Computed values

Compound  Symmetry  Case  Functional  Remark  Result
B2 Ge1 La3 Rh9  No. 164  neutral Rh vacancy (14-fold site), 30-atom supercell, elemental reference states  r2SCAN+rVV10+SOC  doubtful: it includes the strain energy of another functional's geometry  formation enthalpy 1.08 eV
Mn1 Se4 Sn1 Zn1  No. 74  neutral native Se interstitial, calculated in a cell of 28 atoms  r²SCAN  -  maximum displacement of a host atom from its unrelaxed position 1.266 Å
Ca2GeP2  Cmc21  neutral Ca-on-Ge antisite, 30-atom cell  HLE17  -  calculated widest band gap in the vicinity of the Fermi level 0.727 eV; calculated highest occupied to lowest unoccupied eigenvalue gap 0.727 eV
Al1 Au3 Pd1(110) slab  No. 12  11.4 Å thick film  r²SCAN  -  density of electronic states g(E) within roughly 0.2 eV on either side of the Fermi level 0.297 states/eV per atom